First-principles data

orthorhombic Na5NpTe4 [Immm]; r2SCAN+rVV10; magnitude of the Np spin magnetic moment with spin-orbit coupling 3.75 μ_B
Cu10Sb3 [P63/m]; r²SCAN; shear modulus G 36.1 GPa; Young modulus 98.0 GPa; Poisson's ratio σ 0.36; crystal density 9.00 g/cm³; bulk modulus (K) 113 GPa; Ranganathan–Ostoja-Starzewski anisotropy index 0.53
monoclinic Na2SiS3 [P21/c]; r²SCAN; ΔHf -1.2 eV per atom
La3Rh2Au4 [C2/m]; r²SCAN; mean atoms-in-molecules (AIM) charge on La 1.54 e; mean atoms-in-molecules (AIM) charge on Rh -0.64 e; mean atoms-in-molecules (AIM) charge on Au -0.83 e
tetragonal La4Ag [I4/mmm]; r²SCAN; colour parameter L* 82; a* 1; CIE b* -3; chroma (C*ab) 3
CrMo2Se4S2 [Pc]; r2SCAN+rVV10; shear modulus G 32.7 GPa; Young modulus 80.2 GPa; Poisson's ratio σ 0.23; crystal density 5.93 g/cm³; bulk modulus (K) 38.2 GPa; Ranganathan–Ostoja-Starzewski anisotropy index 4.0
Ca3Rh2H [C2/c]; r²SCAN; Drude plasma frequency 2.37 eV; Fermi velocity vF (rms) 4.45 ×10⁵ m/s; ρλ 40.6 ×10⁻¹⁶ Ω m²; smallest intraband plasma frequency 1.69 eV; plasma frequency along the direction where it is highest 2.97 eV; electrical resistivity times electron mean free path (ρ·λ) for transport along the best axis 24.8 ×10⁻¹⁶ Ω m²
hexagonal CaY2Al6 [P6/mmm]; r²SCAN; reflectivity for light of wavelength 450 nm 56 %; reflectivity for light of wavelength 550 nm 54 %; reflectivity for light of wavelength 633 nm 53 %; reflectivity for light of wavelength 650 nm 53 %
double perovskite Eu2MgIrO6, Mössbauer hyperfine parameters of 193Ir; r²SCAN; δIS (Ir, rel. to Ir metal) -0.45 mm/s
Li4CuCo5O12 [C2/m]; r2SCAN+U; mh* along b 7.5 mₑ; hole band mass in a direction inclined at 11° to [100] 33 mₑ
orthorhombic V5Al [Cmmm]; r²SCAN; ΔHf -0.2 eV per atom
hexagonal Zr3Ti2Sn3 [P63/mcm]; r²SCAN; elastic stiffness C11 210 GPa; elastic stiffness C12 113 GPa; elastic stiffness C13 40.9 GPa; elastic stiffness C33 240 GPa; elastic stiffness C44 57.3 GPa